First-principles data

[r2SCAN] Sc2Zr3Ge4 [No. 14]: average net Bader charge per Sc atom = 1.51 e, average net Bader charge per Zr atom = 1.27 e, average net Bader charge per Ge atom = -1.71 e